1. compacted amorphous SiO2, reaction Si-O + HCl → Si-Cl + H-O of one molecule with one Si-O bond, single reaction site picked for a low TS: breaking bond 1.65 Å, first shell of attacked Si 4 O, first shell of leaving O 2 Si, angle at leaving atom 116°: r²SCAN on r²SCAN+rVV10 geometries (remark: barely checked against measurements; the glass is a bond-switching model; probably about 0.2 eV too low, to judge by coupled cluster on molecules) transition-state energy relative to the gas-phase molecule and pristine glass 1.04 eV, activation energy relative to the molecule's lowest-energy state next to the bond 1.17 eV
2. amorphous HfO2 with 6.7 F per nm², surface Hf atom (bonded to 5 F and O, and to Cl of the adsorbate; 1.8 Å below the adsorbate-free surface's top heavy atom) beside intact adsorbed ZrCl4, coverage 0.84 per nm²: r²SCAN+rVV10 (remark: one small patch, and a learned potential made the glass; the surface is metastable, as it has a lower form; a bond of the surface opens) shortest Hf-F bond distance 1.89 Å, longest Hf–F bond length 2.17 Å, bond distance R(Hf–O) 1.97 Å, d(Hf–Cl_ads) 3.06 Å